Calculated properties

crystal  space group  method  remark  magnetic moment [μB/atom]
ThO  Fm-3m  r2SCAN  -  0.00
AgCsF2  P4/nmm  r2SCAN+rVV10  -  0.00
BaN2Np  P63/mmc  r2SCAN  the magnetic order is undecided  0.75
V6Cr3B2C7  Amm2  PBE  -  0.00
Be4Ni5P  R-3m  r2SCAN  -  0.00
Al3VO6  R-3  r2SCAN+U  the magnetic order is undecided  0.00
BiIO2Pd  Cmcm  r2SCAN+rVV10  -  0.00
Gd2Co6Ni9Rh2  R-3m  PBE  -  0.05
BaB2Se4  Cc  PBE  -  0.00
Hf3Si2  P4/mbm  PBE  -  0.00
Ag3BrI2  P-3m1  r2SCAN+rVV10  -  0.00
B6CrNb2  P6/mmm  r2SCAN  -  0.27
BFeKO4  P21/c  r2SCAN+U  -  0.00
BCoW3  Cmcm  r2SCAN  -  0.38
Ag4In3Sm  Im-3m  r2SCAN  4f moments left out  0.00
FeMgMnO6Os  R3  r2SCAN  -  0.30
Fe3CoN  Pm-3m  PBE  -  1.77
Fe5NiO8  R-3m  r2SCAN+U  -  0.57
Na3OS3V  Cmc21  r2SCAN  -  0.00
As2S3Se2Ti  C2  vdW-DF-cx  -  0.00
DyIO  P4/nmm  PBE  4f moments left out  0.00
AcSn2Br7  C2/c  r2SCAN+rVV10  -  0.00
MgHg2Cl6  C2/m  r2SCAN  -  0.00
lanthanum orthoborate  P212121  PBE  -  0.00
Ga3Sc  P63/mmc  r2SCAN  -  0.00
Hf2Ir5Cu  P4/mmm  PBE  -  0.00
K3Cu8S8  C2/m  r2SCAN+rVV10  -  0.00
Bi2CsLiMg2  Pmm2  HSEsol  -  0.00
B5Ni6  C2  r2SCAN  -  0.00
NaAlSi  P4/nmm  PBE  -  0.00
FeHIn2O5  R3m  r2SCAN+rVV10  -  0.00
aluminum orthophosphate  P-3  r2SCAN  -  0.00